Calculated properties

formula & symmetry & system & theory & formation energy from the elements [eV per atom] \\
\hline
BaBeGeO$_{4}$ & I$\bar{4}$ & - & r²SCAN & -2.6 \\
Al$_{3}$AuGa$_{2}$ & P4/nmm & spin-unpolarized & r²SCAN & -0.2 \\
AlSi$_{2}$VW$_{8}$ & P4$_{2}$/mmc & - & r²SCAN & -0.2 \\
BaNbO$_{3}$ & P6$_{3}$/mmc & - & r²SCAN & -3.0 \\
ZrOF2·6H2O & P2/m & - & r²SCAN+rVV10 & -1.6 \\
CuGaCl4 & P-42c & - & r²SCAN+rVV10 & -1.2 \\
Ag2Te3 & C2/c & - & r²SCAN+rVV10 & 0.0 \\
In$_{2}$KMg$_{3}$ & P6/mmm & - & r²SCAN & -0.1 \\